CuInP2S6-type monolayer of CuYP2S6, uniform switching path, fixed lattice constants | r2SCAN+rVV10 (remark: not checked against measurements) | polarization reversal barrier 134.56 meV per 10-atom cell
CuInP2S6-type monolayer of AgBiP2S6, uniform switching path, fixed lattice constants | DFT (PBEsol) (remark: not checked against measurements) | polarization reversal barrier 9.3 meV per 10-atom cell